Relaxed structures from a DFT study of N on O's site near the interface of Al2O3 on Al0.25Ga0.75N(0001)

They can include metastable forms and reference structures, such as a clean host or a free molecule. Learned potentials proposed many of the starting structures, and made any amorphous part.

A periodic cell (Al71Ga56H4N76O78, charge +1, net moment 2 μB), relaxed in r2SCAN:
285
Lattice="11.4785 0 0 -0.4415 11.47 0 -0.3357 -0.4538 23.5157" pbc="T T T"
N 3.486 0.887 0.023
N 5.571 3.179 0.039
N 2.522 4.002 0.129
N 10.944 4.796 0.125
N 7.835 5.496 0.069
N 0.795 10.092 0.068
N 0.351 1.684 0.2
N 8.716 2.401 0.157
N 4.705 6.293 0.204
N 6.913 8.595 0.186
N 6.531 0.166 0.318
N 1.729 7.082 0.281
N 10.033 7.846 0.329
N 3.942 9.331 0.258
N 9.108 10.923 0.333
Al 5.17 1.458 0.731
Ga 2.176 2.18 0.728
Ga 7.343 3.72 0.692
Ga 10.47 3.005 0.754
Ga 4.316 4.466 0.77
Ga 1.216 5.256 0.812
Ga 9.564 6.002 0.815
Ga 6.532 6.766 0.782
Al 3.481 7.575 0.848
Ga 2.56 10.624 0.766
Ga 10.95 11.341 0.81
Al 8.277 0.721 0.884
Ga 0.349 8.352 0.854
Ga 8.659 9.094 0.903
Al 5.66 9.839 0.863
N 5.17 1.391 2.675
N 2.152 2.166 2.703
N 10.513 2.966 2.708
N 7.394 3.724 2.69
N 4.314 4.488 2.729
N 6.52 6.797 2.738
N 3.396 7.558 2.735
N 5.658 9.891 2.749
N 2.551 10.666 2.726
N 8.237 0.68 2.762
N 1.238 5.301 2.763
N 9.609 6.011 2.768
N 0.392 8.304 2.796
N 8.721 9.089 2.819
N 10.946 11.369 2.752
Al 6.5 0.181 3.342
Al 3.442 0.929 3.337
Ga 5.636 3.19 3.32
Ga 2.548 3.972 3.341
Ga 3.868 9.361 3.349
Ga 0.365 1.694 3.352
Ga 8.732 2.472 3.351
Ga 10.949 4.743 3.377
Ga 7.828 5.5 3.356
Ga 4.75 6.281 3.352
Al 1.683 7.043 3.373
Ga 10.067 7.805 3.381
Ga 6.948 8.578 3.405
Ga 0.807 10.113 3.395
Ga 9.161 10.89 3.391
N 6.525 0.171 5.245
N 3.411 0.89 5.257
N 0.32 1.713 5.312
N 8.787 2.468 5.312
N 5.649 3.208 5.282
N 2.552 3.969 5.297
N 10.935 4.698 5.341
N 7.815 5.538 5.314
N 4.8 6.309 5.313
N 1.674 7.031 5.272
N 10.041 7.834 5.336
N 3.846 9.38 5.304
N 0.833 10.122 5.343
N 9.177 10.833 5.346
N 6.993 8.556 5.358
Ga 8.289 0.673 5.921
Ga 5.182 1.423 5.9
Ga 2.106 2.185 5.94
Al 10.51 2.946 5.935
Ga 7.421 3.725 5.909
Ga 4.327 4.501 5.888
Ga 1.235 5.25 5.936
Ga 9.613 6.019 5.908
Al 6.535 6.801 5.904
Ga 3.437 7.575 5.916
Ga 0.359 8.321 5.926
Al 8.737 9.081 5.923
Ga 5.638 9.861 5.916
Al 2.559 10.626 5.923
Ga -0.084 -0.09 5.955
N 10.509 2.886 7.847
N 4.287 4.489 7.836
N 6.547 6.801 7.796
N 8.759 9.091 7.825
N 2.582 10.598 7.827
N -0.046 -0.063 7.92
N 8.296 0.695 7.886
N 5.175 1.436 7.855
N 2.073 2.22 7.926
N 7.452 3.689 7.869
N 1.275 5.218 7.916
N 9.635 6.002 7.859
N 3.447 7.614 7.877
N 0.371 8.308 7.879
N 5.598 9.864 7.871
Ga 5.642 3.226 8.433
Ga 7.849 5.513 8.44
Ga 4.776 6.291 8.414
Ga 6.973 8.606 8.441
Ga 6.514 0.182 8.5
Ga 3.412 0.912 8.503
Al 0.345 1.677 8.528
Al 8.761 2.436 8.453
Al 2.59 3.962 8.473
Ga 10.938 4.697 8.457
Ga 1.695 7.041 8.503
Ga 10.078 7.795 8.465
Al 3.869 9.369 8.473
Ga 0.825 10.087 8.528
Ga 9.205 10.876 8.494
N 8.789 2.45 10.344
N 4.8 6.273 10.341
N 5.623 3.262 10.377
N 2.673 3.972 10.394
N 10.918 4.66 10.425
N 7.833 5.524 10.404
N 10.095 7.763 10.417
N 6.954 8.677 10.392
N 3.87 9.404 10.377
N 9.227 10.866 10.45
N 6.475 0.19 10.47
N 3.389 0.879 10.479
N 0.319 1.672 10.487
N 1.712 7.013 10.493
N 0.87 10.038 10.502
Ga 7.423 3.699 10.903
Ga 1.257 5.183 10.895
Ga 5.142 1.505 11.025
Ga 2.107 2.213 11.04
Al 10.469 2.912 11.027
Al 4.405 4.556 10.981
Ga 9.613 5.983 11.008
Ga 6.534 6.852 10.975
Ga 3.518 7.586 10.971
Ga 8.767 9.084 10.982
Al 5.61 9.894 10.993
Ga 8.292 0.668 11.066
Ga 0.365 8.253 11.137
Al 2.571 10.593 11.116
Ga -0.043 -0.187 11.164
H 8.318 0.68 12.602
O 4.753 4.765 12.744
O 1.103 4.96 12.734
O 5.369 9.863 12.74
O 4.763 2.03 12.85
O 7.365 3.419 12.757
O 6.686 7.279 12.776
O 3.914 7.454 12.776
O 9.114 8.907 12.815
O 10.408 2.965 12.863
N 9.131 6.052 12.931
O 2.616 10.789 12.918
O 1.897 2.389 12.974
O -0.225 10.748 12.979
O 0.226 7.88 13.053
Al 5.703 3.405 13.617
Al 0.542 3.473 13.626
Al 8.138 7.754 13.689
Al 5.317 8.261 13.718
Al 8.77 2.868 13.757
Al 3.985 6.008 13.814
Al 0.809 6.362 13.786
Al 4.195 10.704 13.828
Al 10.625 9.251 13.932
Al 3.35 2.166 13.981
Al 1.595 -0.274 14.191
O 8.675 1.3 14.625
O 11.03 5.462 14.633
O 2.39 6.17 14.642
O 5.53 0.392 14.822
O 4.131 3.566 14.837
O 6.929 8.598 14.804
O 5.101 6.763 14.927
O 4.234 9.287 14.874
O 3.072 0.721 15.013
O 0.416 0.836 15.036
Al 9.272 5.734 15.012
O 9.483 7.601 15.02
O 6.664 2.915 15.085
O 8.993 3.975 15.071
O 0.721 9.681 15.122
O 9.453 10.199 15.094
Al 10.148 0.459 15.257
Al 7.027 1.092 15.441
O 0.817 3.385 15.372
O 7.48 5.849 15.605
Al 7.996 9.572 15.895
Al 6.468 7.245 16.063
Al 7.436 4.114 16.224
Al -0.111 4.747 16.325
Al 4.488 0.765 16.365
Al 2.341 6.371 16.416
O 7.27 11.047 16.43
Al 0.54 1.941 16.552
Al 4.319 3.877 16.59
Al 4.001 9.045 16.571
O 2.482 8.121 16.72
O 10.298 1.286 16.782
Al 0.962 9.136 16.78
O 9.725 5.72 16.859
O 0.725 6.155 16.873
O 6.13 1.356 17.039
Al 9.604 7.503 17.012
O 7.946 8.197 17.027
O 3.794 2.283 17.135
O 5.269 7.95 17.241
O 5.898 4.409 17.256
O 3.249 5.137 17.284
O 10.772 8.81 17.312
O 3.934 10.675 17.302
O -0.213 3.421 17.54
O 8.477 3.707 17.671
Al 7.142 0.322 17.955
O 1.492 1.325 17.978
Al 9.602 2.391 17.956
O 1.544 9.82 18.363
Al 9.055 5.238 18.592
O 8.472 1.132 18.666
Al 3.268 2.25 18.826
O 9.7 7.135 18.891
Al 5.041 7.591 18.972
Al 10.272 9.248 19.011
Al 1.513 -0.065 19.105
Al 5.863 4.547 19.086
O 5.885 10.72 19.094
O 2.092 3.602 19.2
O 8.666 10.043 19.206
Al 4.07 10.584 19.23
O -0.643 10.95 19.202
Al 0.268 3.379 19.338
Al 2.901 5.234 19.251
O 4.625 5.923 19.311
O 3.719 8.746 19.262
O 1.667 6.575 19.355
O 3.38 0.537 19.468
O 10.548 2.08 19.481
O 4.774 3.183 19.542
O 10.634 4.857 19.483
Al 1.928 8.38 19.532
Al 9.831 0.413 19.579
O 7.509 5.125 19.583
Al -0.195 6.584 19.707
Al 7.094 9.614 19.725
O 6.485 8.019 19.804
O 0.108 8.438 19.957
O 1.573 -0.339 21.027
O 6.702 1.996 21.22
O 0.533 3.538 21.218
O 3.02 5.045 21.177
O 3.969 10.537 21.193
O 9.281 0.535 21.3
O 3.384 2.207 21.433
Al 5.211 2.847 21.436
O 5.775 4.679 21.414
O 2.036 8.591 21.351
O 8.923 3.772 21.473
Al 7.574 5.048 21.53
O 10.802 6.288 21.463
O 7.22 9.682 21.496
Al 3.166 0.382 21.565
O 8.004 6.845 21.605
O 4.806 7.562 21.588
O 10.005 9.201 21.613
Al 0.465 9.525 21.642
Al 10.58 4.466 21.734
Al 8.319 2.043 21.778
Al 2.222 3.56 21.766
Al 6.612 7.997 21.758
Al 4.449 5.815 21.853
Al 3.657 8.927 21.911
Al 9.613 7.462 22.02
Al 8.732 10.4 22.032
H 0.01 1.206 22.694
H 6.224 -0.306 22.808
H 1.359 6.648 22.776

A periodic cell (Al71Ga56H4N76O78, charge +1), relaxed in r2SCAN:
285
Lattice="11.4785 0 0 -0.4415 11.47 0 -0.3357 -0.4538 23.5157" pbc="T T T"
N 3.478 0.873 0.018
N 5.553 3.176 0.025
N 2.51 4.002 0.131
N 10.929 4.794 0.127
N 7.81 5.49 0.053
N 0.786 10.077 0.06
N 0.345 1.677 0.196
N 8.71 2.399 0.155
N 4.689 6.285 0.201
N 6.898 8.593 0.175
N 6.523 0.161 0.315
N 1.718 7.076 0.288
N 10.011 7.842 0.341
N 3.929 9.32 0.256
N 9.095 10.919 0.323
Al 5.16 1.449 0.733
Ga 2.17 2.173 0.729
Ga 7.334 3.713 0.695
Ga 10.466 3 0.76
Ga 4.302 4.462 0.78
Ga 1.202 5.253 0.824
Ga 9.546 5.996 0.821
Ga 6.518 6.766 0.784
Ga 2.549 10.614 0.773
Ga 10.942 11.332 0.804
Al 8.271 0.717 0.886
Al 3.468 7.569 0.861
Ga 0.334 8.342 0.862
Ga 8.643 9.095 0.911
Al 5.648 9.834 0.864
N 5.172 1.388 2.671
N 2.156 2.162 2.7
N 10.518 2.962 2.708
N 7.394 3.72 2.684
N 4.317 4.485 2.731
N 6.52 6.792 2.735
N 3.398 7.551 2.742
N 5.658 9.884 2.747
N 2.552 10.659 2.728
N 10.951 11.362 2.746
N 8.24 0.676 2.759
N 1.238 5.297 2.769
N 9.607 6.004 2.767
N 0.392 8.296 2.798
N 8.721 9.084 2.822
Al 6.505 0.175 3.342
Al 3.446 0.925 3.342
Ga 5.639 3.187 3.33
Ga 0.37 1.689 3.357
Ga 8.736 2.468 3.354
Ga 2.55 3.968 3.352
Ga 10.95 4.739 3.39
Ga 7.829 5.495 3.365
Ga 4.754 6.277 3.368
Al 1.685 7.037 3.388
Ga 10.069 7.798 3.39
Ga 6.951 8.572 3.414
Ga 3.872 9.354 3.36
Ga 0.809 10.104 3.402
Ga 9.167 10.885 3.395
N 6.541 0.166 5.238
N 3.425 0.887 5.258
N 0.338 1.712 5.314
N 8.804 2.466 5.307
N 5.663 3.207 5.285
N 2.566 3.97 5.302
N 10.95 4.696 5.347
N 7.831 5.533 5.315
N 4.816 6.305 5.325
N 1.69 7.025 5.283
N 10.06 7.824 5.34
N 3.862 9.372 5.31
N 0.849 10.111 5.346
N 9.196 10.827 5.343
N 7.01 8.548 5.362
Ga 8.308 0.669 5.918
Ga 5.201 1.418 5.901
Al 10.526 2.946 5.945
Ga 7.44 3.721 5.92
Ga 4.338 4.497 5.906
Ga 9.627 6.012 5.931
Al 6.557 6.793 5.922
Ga 3.45 7.569 5.938
Ga 0.375 8.311 5.948
Al 8.76 9.074 5.93
Ga 5.658 9.857 5.921
Al 2.575 10.621 5.927
Ga -0.062 -0.094 5.957
Ga 2.125 2.188 5.952
Ga 1.248 5.246 5.96
N 5.206 1.431 7.848
N 6.584 6.789 7.811
N 8.8 9.082 7.823
N 2.611 10.595 7.826
N -0.006 -0.065 7.913
N 8.329 0.688 7.869
N 2.108 2.232 7.937
N 10.536 2.888 7.852
N 7.483 3.68 7.869
N 4.303 4.487 7.853
N 1.297 5.218 7.936
N 9.66 5.993 7.875
N 3.471 7.609 7.901
N 0.403 8.294 7.902
N 5.632 9.861 7.869
Ga 5.673 3.223 8.431
Ga 4.813 6.287 8.429
Ga 7.013 8.604 8.442
Ga 6.555 0.183 8.499
Ga 3.446 0.911 8.498
Al 0.377 1.681 8.522
Al 8.789 2.422 8.462
Al 2.608 3.977 8.514
Ga 10.961 4.699 8.501
Ga 7.885 5.493 8.488
Ga 1.722 7.026 8.548
Ga 10.106 7.779 8.5
Al 3.905 9.373 8.477
Ga 0.858 10.079 8.534
Ga 9.241 10.874 8.485
N 8.828 2.414 10.343
N 5.65 3.257 10.357
N 7.875 5.482 10.443
N 4.848 6.27 10.352
N 10.137 7.745 10.448
N 7.014 8.688 10.38
N 3.924 9.418 10.377
N 9.291 10.87 10.421
N 6.528 0.201 10.457
N 3.433 0.88 10.466
N 0.372 1.677 10.467
N 2.688 4.003 10.466
N 10.945 4.655 10.459
N 0.921 10.031 10.51
N 1.756 6.994 10.566
Ga 5.197 1.504 11.012
Ga 2.153 2.208 11.02
Al 10.498 2.894 11.017
Ga 7.456 3.648 10.954
Al 4.463 4.55 10.984
Ga 1.239 5.177 11.025
Ga 6.601 6.849 10.979
Ga 3.581 7.602 10.966
Ga 8.834 9.104 10.976
Al 5.674 9.911 10.983
Ga 0.008 -0.167 11.123
Ga 8.341 0.652 11.122
Ga 9.633 5.978 11.14
Al 2.623 10.601 11.116
Ga 0.401 8.25 11.158
H 8.424 0.402 12.635
O 7.31 2.91 12.679
O 4.905 4.744 12.747
O 6.778 7.401 12.733
O 4.112 7.548 12.734
O 5.466 9.964 12.737
O 4.753 2.025 12.817
O 10.448 2.887 12.826
O 9.255 9.021 12.821
O 0.864 4.975 12.92
O 2.692 10.827 12.92
O 1.944 2.379 12.969
N 9.266 6.099 13.036
O -0.122 10.855 12.957
O 0.316 7.935 13.121
O 8.263 4.981 13.363
Al 0.542 3.325 13.629
Al 5.796 3.334 13.595
Al 8.319 7.748 13.552
Al 4.263 6.097 13.718
Al 5.491 8.366 13.691
Al 8.825 3.155 13.788
Al 4.284 10.771 13.815
Al 0.957 6.449 13.882
Al 10.739 9.392 13.873
Al 3.405 2.17 13.959
Al 1.683 -0.194 14.17
O 2.673 6.188 14.45
O 8.786 1.486 14.642
O 5.612 0.51 14.794
O 7.067 8.633 14.765
O 4.266 3.467 14.876
Al 9.073 5.712 14.92
O 5.316 6.808 14.888
O 4.332 9.343 14.867
O 3.137 0.744 15.014
O 0.488 0.919 15.015
O 6.943 3.132 15.084
O 9.839 4.118 15.087
O 9.454 7.503 15.113
O 0.776 9.783 15.114
O 9.556 10.269 15.095
Al 10.21 0.555 15.213
Al 7.15 1.179 15.394
O 0.882 3.412 15.368
O 0.561 6.121 15.645
Al 8.076 9.638 15.842
O 7.543 5.788 15.97
Al 6.573 7.333 16.077
Al -0.314 4.595 16.211
Al 2.276 6.349 16.16
Al 4.541 0.812 16.342
O 7.319 11.112 16.367
Al 7.185 4.128 16.53
Al 3.986 9.038 16.535
Al 0.603 1.965 16.573
Al 4.16 3.876 16.605
O 2.414 8.069 16.636
Al 0.957 9.193 16.747
O 10.371 1.308 16.787
O 6.197 1.458 16.987
O 9.928 5.76 17.019
Al 9.587 7.504 16.974
O 7.969 8.307 17.045
O 3.769 2.265 17.178
O 3.01 5.14 17.196
O 5.265 7.956 17.211
O 10.82 8.743 17.317
O 3.951 10.694 17.264
O 5.685 4.384 17.394
O -0.156 3.455 17.569
O 8.503 3.721 17.648
Al 7.15 0.34 17.9
Al 9.618 2.382 17.948
O 1.502 1.338 18.025
O 1.55 9.828 18.33
O 8.479 1.137 18.633
Al 9.05 5.266 18.612
Al 3.237 2.227 18.871
Al 5.007 7.587 18.929
O 9.642 7.214 18.965
Al 10.231 9.215 19.006
O 5.882 10.737 19.044
Al 1.496 -0.081 19.114
O 2.075 3.613 19.218
Al 5.758 4.558 19.242
Al 2.794 5.269 19.228
O 1.526 6.582 19.179
O 3.683 8.74 19.197
O 8.648 10.06 19.208
Al 4.064 10.578 19.202
O -0.658 10.931 19.169
O 4.505 5.935 19.264
Al 0.248 3.388 19.368
O 3.373 0.511 19.485
O 10.54 2.079 19.479
O 10.596 4.872 19.541
Al 1.893 8.389 19.495
Al 9.82 0.4 19.567
O 4.731 3.134 19.61
O 7.469 5.118 19.561
Al 7.071 9.61 19.694
Al -0.275 6.622 19.759
O 6.442 8.017 19.778
O 0.098 8.466 19.973
O 1.559 -0.372 21.019
O 6.693 2.009 21.227
O 0.508 3.538 21.229
O 2.942 5.096 21.166
O 3.96 10.508 21.179
O 9.264 0.535 21.287
O 5.727 4.703 21.345
O 2.033 8.543 21.32
O 3.328 2.191 21.444
Al 5.178 2.807 21.467
O 8.901 3.778 21.471
Al 7.552 5.048 21.537
O 10.787 6.31 21.5
O 7.194 9.678 21.47
Al 3.149 0.356 21.563
O 7.976 6.842 21.594
O 4.784 7.554 21.572
O 9.976 9.195 21.614
Al 0.45 9.497 21.639
Al 10.557 4.475 21.741
Al 6.585 7.998 21.747
Al 8.311 2.043 21.782
Al 2.196 3.57 21.772
Al 4.394 5.825 21.86
Al 3.638 8.912 21.914
Al 9.574 7.471 22.039
Al 8.705 10.398 22.021
H 0.003 1.203 22.69
H 6.218 -0.315 22.805
H 1.351 6.641 22.783

A periodic cell (Al71Ga56H4N76O78, charge +3), relaxed in r2SCAN:
285
Lattice="11.4785 0 0 -0.4415 11.47 0 -0.3357 -0.4538 23.5157" pbc="T T T"
N 3.472 0.866 0.032
N 5.545 3.169 0.029
N 2.501 3.998 0.141
N 7.803 5.484 0.058
N 0.778 10.071 0.071
N 0.341 1.674 0.203
N 8.705 2.396 0.165
N 10.922 4.787 0.155
N 4.682 6.282 0.205
N 6.891 8.586 0.179
N 6.519 0.157 0.316
N 1.71 7.071 0.293
N 10.005 7.835 0.344
N 3.921 9.314 0.259
N 9.092 10.914 0.335
Al 5.157 1.442 0.74
Ga 2.166 2.168 0.738
Ga 7.328 3.708 0.703
Ga 10.462 2.989 0.775
Ga 4.295 4.458 0.784
Ga 1.201 5.251 0.838
Ga 9.537 5.993 0.834
Ga 6.511 6.761 0.788
Ga 2.545 10.608 0.782
Ga 10.939 11.331 0.812
Al 8.265 0.713 0.891
Al 3.462 7.565 0.865
Ga 0.329 8.337 0.867
Ga 8.638 9.09 0.916
Al 5.643 9.832 0.864
N 5.176 1.389 2.676
N 2.161 2.161 2.706
N 10.521 2.96 2.719
N 7.397 3.722 2.689
N 4.322 4.484 2.732
N 6.522 6.792 2.739
N 3.403 7.551 2.745
N 5.66 9.886 2.748
N 2.556 10.659 2.733
N 8.242 0.677 2.763
N 1.243 5.296 2.78
N 9.609 6.005 2.778
N 0.394 8.296 2.802
N 8.724 9.085 2.826
N 10.954 11.363 2.75
Al 6.509 0.176 3.342
Al 3.453 0.925 3.343
Ga 5.642 3.187 3.328
Ga 2.558 3.966 3.349
Ga 0.378 1.687 3.355
Ga 8.738 2.467 3.351
Ga 10.954 4.738 3.388
Ga 7.831 5.497 3.367
Ga 4.756 6.276 3.364
Al 1.691 7.04 3.382
Ga 10.071 7.801 3.389
Ga 6.951 8.575 3.407
Ga 3.876 9.355 3.357
Ga 0.814 10.107 3.398
Ga 9.17 10.889 3.39
N 6.551 0.173 5.243
N 3.442 0.892 5.262
N 0.356 1.712 5.315
N 8.813 2.47 5.307
N 5.677 3.211 5.286
N 2.587 3.97 5.301
N 7.843 5.54 5.324
N 4.825 6.308 5.325
N 1.705 7.033 5.277
N 10.07 7.833 5.346
N 3.872 9.378 5.31
N 0.862 10.12 5.344
N 9.206 10.838 5.342
N 10.964 4.699 5.354
N 7.018 8.559 5.358
Ga -0.052 -0.092 5.947
Ga 8.318 0.675 5.911
Ga 5.215 1.426 5.898
Ga 2.142 2.19 5.941
Al 10.539 2.94 5.923
Ga 7.451 3.724 5.905
Ga 4.358 4.5 5.9
Ga 1.274 5.252 5.929
Ga 9.642 6.02 5.915
Al 6.562 6.807 5.904
Ga 3.465 7.576 5.925
Ga 0.395 8.322 5.922
Al 8.765 9.088 5.912
Ga 5.666 9.865 5.909
Al 2.589 10.627 5.92
N 10.558 2.876 7.833
N 6.59 6.816 7.798
N 8.806 9.109 7.814
N 2.631 10.607 7.827
N 0.008 -0.064 7.913
N 8.345 0.704 7.875
N 5.232 1.448 7.856
N 2.134 2.237 7.937
N 7.504 3.695 7.866
N 4.34 4.492 7.858
N 1.341 5.225 7.909
N 9.689 6.006 7.886
N 3.489 7.618 7.895
N 0.432 8.311 7.881
N 5.644 9.874 7.863
Al 8.809 2.44 8.444
Ga 5.705 3.232 8.438
Ga 11.022 4.675 8.408
Ga 7.88 5.516 8.418
Ga 4.824 6.298 8.413
Ga 10.133 7.83 8.426
Ga 7.021 8.627 8.425
Ga 6.57 0.187 8.486
Ga 3.476 0.918 8.489
Al 0.407 1.677 8.499
Al 2.644 3.981 8.492
Ga 1.741 7.035 8.515
Al 3.921 9.381 8.466
Ga 0.881 10.092 8.519
Ga 9.254 10.896 8.476
N 8.851 2.456 10.343
N 4.868 6.283 10.346
N 5.72 3.278 10.393
N 11.017 4.627 10.375
N 7.897 5.548 10.403
N 10.168 7.803 10.4
N 7.025 8.718 10.377
N 3.938 9.423 10.372
N 9.298 10.896 10.437
N 6.551 0.203 10.452
N 3.483 0.89 10.473
N 0.412 1.674 10.453
N 2.733 4.008 10.454
N 1.767 7.001 10.543
N 0.939 10.043 10.505
Ga 9.723 5.993 10.727
Ga 7.519 3.717 10.93
Ga 6.599 6.901 10.944
Ga 3.587 7.609 10.947
Ga 5.241 1.513 11.006
Ga 2.196 2.21 10.985
Al 10.547 2.886 10.982
Al 4.499 4.565 10.983
Ga 1.289 5.184 10.981
Ga 8.838 9.121 10.959
Al 5.672 9.926 10.994
Ga 0.031 -0.16 11.117
Ga 8.355 0.676 11.074
Ga 0.434 8.264 11.137
Al 2.644 10.608 11.105
H 8.341 0.659 12.613
O 9.618 5.518 12.667
O 6.71 7.424 12.728
O 4.035 7.534 12.737
O 10.548 2.799 12.813
O 7.553 3.499 12.83
O 4.919 4.764 12.756
O 9.229 8.998 12.813
O 5.422 9.965 12.754
O 4.943 2.043 12.855
O 2.055 2.373 12.95
O 0.877 4.971 12.886
O 2.675 10.825 12.908
O -0.141 10.845 12.959
O 0.276 7.896 13.109
N 8.838 6.103 13.425
Al 0.649 3.299 13.567
Al 5.866 3.424 13.642
Al 8.167 7.889 13.617
Al 4.22 6.086 13.722
Al 5.385 8.371 13.702
Al 9 2.956 13.802
Al 3.517 2.144 13.941
Al 0.98 6.438 13.869
Al 10.738 9.372 13.855
Al 4.24 10.772 13.855
Al 1.688 -0.219 14.163
O 2.65 6.168 14.483
O 8.794 1.389 14.655
O 6.99 8.671 14.803
O 5.614 0.453 14.852
O 4.264 3.491 14.882
O 5.277 6.822 14.871
O 4.254 9.326 14.885
O 3.176 0.714 14.981
O 9.714 4.123 15.005
O 0.5 0.859 15.052
O 6.892 3.025 15.139
O 9.382 7.437 15.065
O 0.756 9.748 15.098
O 9.522 10.195 15.111
Al 10.231 0.468 15.256
O 0.816 3.373 15.314
Al 8.938 5.681 15.306
Al 7.129 1.14 15.447
O 0.507 6.086 15.621
Al 8.028 9.635 15.903
O 7.342 5.688 16.032
Al -0.333 4.536 16.138
Al 6.478 7.308 16.11
Al 2.22 6.338 16.188
Al 4.528 0.789 16.381
O 7.313 11.111 16.435
Al 0.588 1.93 16.585
Al 4.087 3.857 16.619
Al 7.062 3.983 16.617
O 2.36 8.054 16.65
Al 3.933 9.029 16.568
O 10.35 1.278 16.795
Al 0.928 9.2 16.753
O 9.815 5.734 16.935
O 6.18 1.454 17.043
O 7.94 8.235 17.019
Al 9.575 7.512 17.076
O 3.725 2.238 17.18
O 2.952 5.123 17.2
O 5.212 7.941 17.232
O 10.781 8.765 17.322
O 3.927 10.681 17.29
O -0.186 3.442 17.525
O 5.59 4.327 17.455
O 8.479 3.692 17.637
Al 7.13 0.346 17.968
O 1.473 1.325 18.033
Al 9.609 2.365 17.956
O 1.51 9.823 18.335
Al 9.001 5.229 18.641
O 8.468 1.146 18.667
Al 3.226 2.218 18.896
O 9.621 7.153 18.923
Al 4.974 7.579 18.968
Al 10.237 9.262 19.037
Al 1.491 -0.08 19.135
O 5.861 10.727 19.079
O 2.053 3.604 19.208
O 1.501 6.572 19.177
O 3.65 8.737 19.2
O 8.628 10.046 19.176
Al 4.045 10.57 19.239
O -0.671 10.951 19.199
Al 5.708 4.543 19.297
Al 2.763 5.261 19.253
O 4.469 5.926 19.275
Al 0.235 3.395 19.361
O 3.347 0.5 19.49
O 10.536 2.086 19.475
O 10.59 4.868 19.467
Al 1.864 8.379 19.502
Al 9.811 0.416 19.596
O 4.704 3.105 19.643
O 7.436 5.091 19.562
Al 7.061 9.602 19.714
Al -0.293 6.596 19.759
O 6.433 8.009 19.773
O 0.065 8.439 19.965
O 1.543 -0.385 21.033
O 6.684 2.007 21.232
O 0.488 3.555 21.223
O 2.919 5.087 21.174
O 3.935 10.499 21.188
O 9.253 0.528 21.301
O 5.707 4.698 21.346
O 2.007 8.53 21.322
O 3.293 2.177 21.456
Al 5.16 2.785 21.494
O 8.897 3.775 21.47
O 10.747 6.279 21.485
O 7.195 9.665 21.479
Al 3.126 0.347 21.591
Al 7.537 5.037 21.558
O 7.961 6.832 21.588
O 4.767 7.549 21.561
O 9.964 9.187 21.606
Al 0.438 9.491 21.663
Al 8.298 2.039 21.797
Al 2.173 3.562 21.788
Al 10.544 4.457 21.793
Al 6.573 7.987 21.759
Al 4.372 5.82 21.869
Al 3.615 8.901 21.922
Al 9.557 7.459 22.047
Al 8.698 10.391 22.04
H -0.002 1.199 22.697
H 6.214 -0.315 22.806
H 1.348 6.633 22.788
